r2SCANh run on Cs3CuPdS4 [Cmc2_1] finished: formation enthalpy = -0.94 eV/atom
r2SCAN meta-GGA run on SrCaPt [Pnma] finished: flat-surface absorptance averaged over the solar spectrum = 43 %, plasmonic figure of merit −ε′/ε″ at 633 nm = 0.75, reflectance R at λ = 633 nm = 65 %, T_vis (daylight, 10 nm thick film) = 45 %, 633 nm reflectivity contrast between light polarizations = 7 points, ⟨ε2^inter⟩ (λ = 800–2500 nm) = 31.7